Calculated properties

Task: estimate the HSE06 hybrid DFT result for tetragonal LaIrPdSb$_2$ (P4/nmm) (-4.5% uniaxial deformation along [001]).
Answer: D(E) averaged from about 0.2 eV below to about 0.2 eV above E$_F$ 0.337 states/eV per atom